Calculated properties

| Formula | Symmetry | Case | Theory | Mean outward shift of the defect site's first shell of neighbours [Å] | Largest shift of a host atom [Å] |
|---|---|---|---|---|---|
| PtZnGa$_2$Al$_2$ | R3m | neutral platinum-on-gallium antisite (4-fold site), 24-atom cell | DFT (PBEsol) | 0.047 | 0.156 |
| shandite-type Co$_3$InSnS$_2$ | - | neutral sulfur-on-tin antisite, 28-atom cell | DFT (PBEsol) | -0.054 | 0.192 |
| Ga$_2$Al$_2$As$_3$Sb | R3m | neutral gallium vacancy defect (next to 4 As), 32-atom cell | DFT (PBEsol) | -0.203 | 0.235 |
| InGa$_2$AlO$_6$ | Cm | neutral indium-on-gallium antisite (site 2 of 2), 30-atom cell | DFT (PBE) | 0.147 | 0.178 |
| Y$_{10}$Ge$_3$Si$_3$ | P$\bar{6}$2m | neutral yttrium vacancy defect (next to 3 Ge), 32-atom cell | DFT (PBE) | 0.101 | 0.205 |
| AlBN2 | P3m1 | neutral B-on-Al antisite, 36-atom cell | DFT (PBEsol) | -0.194 | 0.198 |
| Hf$_3$Zr$_3$CN$_5$ | Cm | neutral carbon-on-nitrogen antisite (site 5 of 5), 36-atom cell | DFT (PBE) | -0.006 | 0.022 |
| Mo$_2$S$_3$Se | P3m1 | neutral sulfur vacancy defect (site 2 of 3), 24-atom cell | PBE+D3(BJ) | -0.025 | 0.038 |